At the PBEsol on r2SCAN geometries level, an extra Ru atom in amorphous NbN (relaxed from the largest voids, mean over sites) (remark: the same calculation in r2SCAN missed its lab check; a learned potential made the glass; the glass settled further at some sites; single hops understate the barrier to diffusion) shows a barrier of the easiest single hop of 1.95 eV and a solution energy at the easiest hop's saddle (against bulk Ru) of 2.26 eV. According to PBEsol on r2SCAN geometries, an additional iridium atom in the amorphous Ti47N33O20 matrix (atom relaxed after insertion at the largest voids, unweighted mean over sites) (remark: the same calculation in r2SCAN missed its lab check; a learned potential made the glass; other atoms move most in some hops; single hops understate the barrier to diffusion) has a barrier of the easiest single hop of 1.61 eV and a solution energy at the easiest hop's saddle (against bulk Ir) of 2.77 eV.